{"formula": "a shorted capacitor of tetragonal (P4mm) PbTiO3 (001) between Ag(001) electrodes", "case": "16 cation planes thick, ending in TiO2 below and PbO above, fcc Ag strained to fit the film, abrupt single-domain model, polarized toward the top interface, reached by spontaneous reversal from the opposite polarity", "xc": "PBEsol with a finer k-mesh on r²SCAN+rVV10 geometries", "remark": "the same calculation in HSE06 missed its lab check; the electrode is strained by up to 5.0%; sensitive to the k-mesh; a band edge is near the Fermi level in r2SCAN+rVV10, so carriers may spill into the film", "electron Schottky barrier height with polarization pointing away from the interface [eV]": 1.04, "EC − EF at the interface that the polarisation points towards [eV]": 0.14, "Φp (P pointing away from the interface) [eV]": 0.61, "p-type SBH (polarization into the interface) [eV]": 1.51}
{"formula": "Mo atom inserted into amorphous GeS2", "case": "in charge state 0, mean value across supercells", "xc": "HSE06 on r²SCAN geometries", "remark": "not checked against measurements; a learned potential made the glass; a saddle is unconfirmed; the guest binds to a flaw of the glass in some cells; a lower path may be missing", "Em (10 Å, from lowest-energy site) [eV]": 2.79}
{"formula": "amorphous In-Ga-O with In:Ga = 2:1", "case": "O atom (neighbours Ga at 1.81 Å (which has 4 O), Ga at 2.00 Å (5 O), In at 2.19 Å (6 O)), non-defective cell, melt-quench realization 1, spectrum broadened by 1 eV, photon energies calibrated using the experimental ZnO peak", "xc": "r²SCAN with half a core hole", "remark": "not checked against measurements; a learned potential made the glass", "O K-edge absorption cross section at the 1st of 2 peaks [Mb]": 1.18, "oxygen K-edge photoabsorption cross section at peak 2 of 2 [Mb]": 0.87}
{"formula": "InGaZnO4 quenched into the amorphous state at 3 K ps⁻¹", "case": "O atom (of those within 4 Å) whose 1s level changes most at an O vacancy (charge 0)", "xc": "LAK ΔSCF on r²SCAN geometries", "remark": "not checked against measurements; a learned potential made the glass; some sites may ionize in a larger cell; some sites include a lasting rearrangement of the glass", "O 1s core-level shift (CLS) averaged over 31 sites and referenced to the mean O binding energy in the defect-free film [eV]": -0.07, "ΔBE(O 1s) relative to the O mean in the defect-free film (min of 31 sites) [eV]": -0.81, "highest of 31 site-resolved oxygen 1s binding-energy shifts, with the oxygen mean in the defect-free film taken as zero [eV]": 1.00, "O 1s ΔBE spread (1σ over 31 sites) [eV]": 0.45, "O 1s core-level binding energy shift relative to the O average in the defect-free film, averaged over the 5 sites bonded to 1 In and 2 Ga [eV]": 0.09}
{"formula": "hydroxylated (101) face of α-cristobalite SiO2 with 4.9 OH nm⁻² present as single silanols", "case": "band of the bend of OH bonded to La (one mode per cell) at the reacting site before the step La-O-H* + HfCl4 → La-O-HfCl3* + HCl (earlier: LaCp3 binds at O-H and loses Cp as CpH, then H2O replaces the grafted group's Cp with OH, releasing CpH (twice)), in-plane cell area of 1.6 nm²", "xc": "r²SCAN+rVV10", "remark": "such values missed their lab check in r2SCAN+rVV10; other bonds also changed, which the equation doesn't show; less sure, as it couples to atoms that were held", "harmonic frequency ω [1/cm]": 334, "harmonic wavenumber after deuteration (H → D) [1/cm]": 264}
{"formula": "zinc-blende CdTe", "sg": "F-43m", "case": "Ta on Cd's site, net spin 0 μB at charge +3 and 1 μB at charge +2", "xc": "DD-r²SCAN", "remark": "from an extrapolated curve; such barriers missed their lab check, and real ones can be far lower", "height of the crossing point above the initial-state minimum in the configuration coordinate diagram, electron capture at q = +3 [eV]": 1.10}
{"formula": "ferroelectric orthorhombic HfO2", "case": "H–Ta complex (H(i)–Ta(Hf)), charge -1, spin 1/2, about C1 symmetry, nucleus: Ta with 1 H at 1.82 Å and 7 O at 2.02 to 2.73 Å, part of the defect and with the most spin", "xc": "DFT-HSE06", "remark": "the electron may be partly the host's own", "Voronoi spin population of the atom [electrons]": 0.674, "l = 0 projected spin population in the atom's PAW sphere [electrons]": 0.111, "Nd↑ − Nd↓ in the atom's PAW sphere [electrons]": 0.674, "f-electron spin density integrated over the atomic PAW sphere [electrons]": 0.001}
{"formula": "hydroxylated β-Ga2O3(010) surface with 5.8 terminal and 5.8 bridging OH groups per nm²", "case": "adsorbed product of the step O-GaMe2* + N2O → O-GaMe(OMe)* + N2 (earlier: GaMe3 binds at O-H and loses Me as CH4), surface concentration Γ = 0.73 nm⁻²", "xc": "r²SCAN on r²SCAN+rVV10 geometries", "remark": "the product may have lower forms", "ΔE_vac relative to the adsorbate-free surface [eV]": -0.37}
{"formula": "W", "sg": "Im-3m", "case": "randomly distributed Pd_W substitutional defects, 3.0 for every 100 atomic sites of the perfect crystal", "xc": "DFT-PBEsol", "g(EF), electronic density of states per atom at the Fermi level [states/(eV atom)]": 0.51}
{"formula": "RuAl(110) bearing 9.0 F per nm² on the terrace", "case": "etch step *RuF3 + *F → RuF4(g) (the Ru is an adatom, and takes F from the terrace), surface area of 1.00 nm² per cell", "xc": "RPBE//r²SCAN+rVV10", "remark": "not checked against measurements; its electronic state is in doubt; other bonds change too; r2SCAN+rVV10's magnetism here may be an artefact; the open-shell product is less sure", "negative of the adsorption energy of the gaseous product in its most stable adsorbed form found [eV]": 2.09}
{"formula": "HfZrO4", "sg": "Pc", "case": "W on Hf's site, polar orthorhombic phase, Hf and Zr in alternate (001) planes, charge -2, spin 1, about C1 symmetry, nucleus: O with 2 Zr at 2.12 to 2.24 Å, 1 W at 2.18 Å and 1 Hf at 2.24 Å, 2.18 Å from the atom with the most spin", "xc": "r²SCAN on HSE06 geometries", "remark": "this charge is never the stable one; in a test radical the isotropic part was over 25% off the all-electron value", "¹⁷O A_iso [MHz]": -8.17, "anisotropic part b of the ¹⁷O hyperfine interaction (A∥ = a_iso + 2b) [MHz]": 2.11}
{"formula": "reaction Al(hfac)(CH3)2* → Al(CH3)2* + hfac* on Al/Cu-terminated θ-CuAl2(101)", "case": "hfac: hexafluoroacetylacetonate", "xc": "RPBE//rev-vdW-DF2", "remark": "this method puts whole depositions too far uphill; the surface itself rearranges", "reaction energy at infinite separation of the adsorbed species [eV]": 0.72}